Simulation summary

glassy InGaZnO4, O atom (bonded to 3 In and 1 Ga; 2.77 Å from the defect) at an O vacancy holding one H (charge +1; as H on metal; the missing O was bonded to 2 Ga and 1 Zn; nearest metals Ga at 1.9 Å, Zn at 2.4 Å, Ga at 2.9 Å, Ga at 3.0 Å and In at 3.5 Å)
functional: HSE06 on r²SCAN geometries
remark: such values missed their lab check; a learned potential made the glass
¹⁷O C_Q: -2.76 MHz

amorphous In-Ga-Zn oxide (In:Ga:Zn = 3:1:2), O atom (neighbours Zn at 1.86 Å (which has 4 O), Zn at 1.90 Å (4 O), In at 2.07 Å (5 O); 3.94 Å from the defect) at an O vacancy holding two H (charge 0; as two H on metals; the missing O was bonded to 1 In, 1 Ga and 2 Zn; nearest metals Zn at 1.9 Å, Ga at 1.9 Å, Zn at 2.2 Å, In at 2.8 Å and Ga at 3.4 Å)
functional: LAK on r²SCAN geometries
remark: such values missed their lab check; a learned potential made the glass
¹⁷O C_Q: 5.59 MHz
asymmetry parameter of the nuclear quadrupole interaction: 0.08

amorphous In-Zn-O with In:Zn = 1:3, O atom (bonded to 1 In and 3 Zn; 3.49 Å from the defect) at an O vacancy (charge +2; the missing O was bonded to 2 In and 2 Zn; nearest metals Zn at 1.8 Å, Zn at 2.4 Å, In at 2.6 Å, Zn at 2.6 Å and In at 2.7 Å)
functional: HSE06 on r²SCAN geometries
remark: such values missed their lab check; a learned potential made the glass
¹⁷O C_Q: -2.34 MHz

amorphous 1:2:1 indium-gallium-zinc oxide, O atom (bonded to 1 In, 1 Ga and 2 Zn; 3.37 Å from the defect) at an O vacancy (charge 0; the missing O was bonded to 2 Ga and 1 Zn; nearest metals Ga at 1.5 Å, Ga at 1.6 Å, Zn at 2.1 Å, Zn at 3.4 Å and Ga at 3.5 Å)
functional: HSE06 on r²SCAN geometries
remark: such values missed their lab check; a learned potential made the glass; the sign means little, as η is near 1
¹⁷O C_Q: -2.03 MHz

amorphous In-Ga-Zn oxide (In:Ga:Zn = 2:1:1), O atom (bonded to 1 In and 2 Ga; 2.75 Å from the defect) at interstitial H (charge -1; as a hydroxyl; nearest metals In at 2.5 Å, In at 2.7 Å, Zn at 2.7 Å, In at 2.8 Å and Ga at 3.0 Å)
functional: HSE06 on r²SCAN geometries
remark: such values missed their lab check; a learned potential made the glass; metals trap two of the electrons, and in HSE06 such forms are almost never as stable as charge +1; includes a lasting rearrangement of the glass
¹⁷O C_Q: 6.28 MHz

amorphous 1:1:4 indium-gallium-zinc oxide, O atom (bonded to 4 Zn; 3.66 Å from the defect) at an O vacancy (charge +2; the missing O was bonded to 1 Ga and 3 Zn; nearest metals Zn at 2.2 Å, Zn at 2.4 Å, Ga at 2.4 Å, Zn at 2.6 Å and Ga at 3.1 Å)
functional: LAK on r²SCAN geometries
remark: such values missed their lab check; a learned potential made the glass
¹⁷O C_Q: 2.91 MHz

amorphous In-Zn-O with In:Zn = 5:1, O atom (bonded to 4 In; 3.85 Å from the defect) at interstitial H (charge -1; as a hydroxyl; nearest metals In at 2.6 Å, In at 2.7 Å, In at 2.8 Å, In at 2.9 Å and In at 2.9 Å)
functional: LAK on r²SCAN geometries
remark: such values missed their lab check; a learned potential made the glass; it may ionize in a larger cell; metals trap two of the electrons, and in HSE06 such forms are almost never as stable as charge +1; includes a lasting rearrangement of the glass
¹⁷O C_Q: 2.43 MHz

amorphous Ga-Zn-O with Ga:Zn = 1:2, O atom (bonded to 1 Ga and 3 Zn; 2.49 Å from the defect) at interstitial H (charge -1; as a hydroxyl; nearest metals Ga at 2.3 Å, Zn at 2.3 Å, Zn at 2.4 Å, Zn at 2.6 Å and Zn at 2.7 Å)
functional: LAK on r²SCAN geometries
remark: such values missed their lab check; a learned potential made the glass; metals trap two of the electrons, and in HSE06 such forms are almost never as stable as charge +1; includes a lasting rearrangement of the glass
¹⁷O C_Q: -2.38 MHz

amorphous 4:1:1 indium-gallium-zinc oxide, O atom (bonded to 3 In; to 4 In without the defect; 3.24 Å from the defect) at an O vacancy holding two H (charge +2; as one H on metal and a hydroxyl; the missing O was bonded to 3 In and 1 Ga; nearest metals In at 2.2 Å, In at 2.2 Å, In at 2.3 Å, Ga at 2.4 Å and In at 3.1 Å)
functional: LAK on r²SCAN geometries
remark: such values missed their lab check; a learned potential made the glass
¹⁷O C_Q: 3.44 MHz

amorphous 1:3:6 indium-gallium-zinc oxide, O atom (bonded to 1 Ga and 2 Zn at 1.83 to 1.92 Å), melt-quench model no. 4, without defects
functional: r²SCAN with semicore states
remark: such values missed their lab check; a learned potential made the glass
¹⁷O C_Q: -4.48 MHz

amorphous In-Ga-Zn oxide (In:Ga:Zn = 4:2:3), O atom (bonded to 2 In and 1 Zn; 2.76 Å from the defect) at an O vacancy holding two H (charge +2; as one H on metal and a hydroxyl; the missing O was bonded to 4 In; nearest metals In at 2.1 Å, In at 2.3 Å, In at 2.6 Å, In at 2.6 Å and In at 3.3 Å)
functional: LAK on r²SCAN geometries
remark: such values missed their lab check; a learned potential made the glass
¹⁷O C_Q: 4.68 MHz

amorphous 10:1:1 indium-gallium-zinc oxide, O atom (bonded to 2 In and 1 Ga; to 3 In without the defect; 2.83 Å from the defect) at interstitial H (charge -1; as a hydroxyl; nearest metals In at 2.5 Å, In at 2.8 Å, In at 2.8 Å, Ga at 2.8 Å and Zn at 2.9 Å)
functional: HSE06 on r²SCAN geometries
remark: such values missed their lab check; a learned potential made the glass; it may ionize in a larger cell; metals trap two of the electrons, and in HSE06 such forms are almost never as stable as charge +1; includes a lasting rearrangement of the glass
¹⁷O C_Q: 4.52 MHz

amorphous In-Ga-O with In:Ga = 3:1, O atom (bonded to 2 In and 1 Ga; 3.47 Å from the defect) at interstitial H (charge -1; as H on metal; nearest metals In at 1.8 Å, In at 2.0 Å, Ga at 2.8 Å, In at 3.0 Å and Ga at 3.7 Å)
functional: DFT-r2SCAN
remark: such values missed their lab check; a learned potential made the glass; usually not the lowest form at this charge
¹⁷O C_Q: 5.59 MHz
asymmetry parameter of the nuclear quadrupole interaction: 0.09

amorphous 1:1:2 indium-gallium-zinc oxide, O atom (bonded to 2 In and 2 Zn at 1.86 to 2.17 Å), melt-quench model no. 4, without defects
functional: LAK on r²SCAN geometries
remark: such values missed their lab check; a learned potential made the glass
¹⁷O C_Q: 1.79 MHz

glassy Ga2O3, O atom (bonded to 3 Ga; 3.44 Å from the defect) at an O vacancy holding one H (charge +1; as H on metal; the missing O was bonded to 3 Ga; nearest metals Ga at 1.7 Å, Ga at 1.8 Å, Ga at 2.4 Å, Ga at 3.0 Å and Ga at 3.1 Å)
functional: DFT-r2SCAN
remark: such values missed their lab check; a learned potential made the glass; includes a lasting rearrangement of the glass
¹⁷O C_Q: 3.63 MHz
asymmetry parameter of the nuclear quadrupole interaction: 0.14

amorphous In-Ga oxide (In:Ga = 1:5), O atom (bonded to 1 In and 2 Ga; 2.71 Å from the defect) at an O vacancy holding two H (charge 0; as two H on metals; the missing O was bonded to 1 In and 3 Ga; nearest metals Ga at 2.1 Å, Ga at 2.1 Å, In at 2.3 Å, Ga at 2.8 Å and In at 3.5 Å)
functional: HSE06 on r²SCAN geometries
remark: such values missed their lab check; a learned potential made the glass
¹⁷O C_Q: 6.22 MHz

amorphous 1:3:2 indium-gallium-zinc oxide, O atom (bonded to 1 In and 3 Ga; to 3 Ga without the defect; 3.65 Å from the defect) at an O vacancy holding two H (charge 0; as two H on metals; the missing O was bonded to 2 In, 1 Ga and 1 Zn; nearest metals In at 1.6 Å, Ga at 1.8 Å, Zn at 2.7 Å, In at 3.3 Å and Ga at 3.8 Å)
functional: LAK on r²SCAN geometries
remark: such values missed their lab check; a learned potential made the glass; the structure isn't a minimum in HSE06; includes a lasting rearrangement of the glass; the sign means little, as η is near 1
¹⁷O C_Q: 1.90 MHz

amorphous Ga-Zn oxide (Ga:Zn = 1:5), O atom (bonded to 2 Ga and 1 Zn; 3.44 Å from the defect) at an O vacancy holding two H (charge +2; as one H on metal and a hydroxyl; the missing O was bonded to 2 Ga and 1 Zn; nearest metals Ga at 1.4 Å, Zn at 1.9 Å, Ga at 2.3 Å, Zn at 3.6 Å and Zn at 3.6 Å)
functional: DFT-r2SCAN
remark: such values missed their lab check; a learned potential made the glass; includes a lasting rearrangement of the glass
¹⁷O C_Q: 5.84 MHz
asymmetry parameter of the nuclear quadrupole interaction: 0.48

amorphous 2:2:1 indium-gallium-zinc oxide, O atom (bonded to 1 In and 2 Ga; 2.93 Å from the defect) at interstitial H (charge -1; as H on metal; nearest metals Ga at 1.6 Å, In at 2.7 Å, Zn at 2.8 Å, In at 3.1 Å and Ga at 3.5 Å)
functional: LAK on r²SCAN geometries
remark: such values missed their lab check; a learned potential made the glass; usually not the lowest form at this charge; includes a lasting rearrangement of the glass
¹⁷O C_Q: 3.65 MHz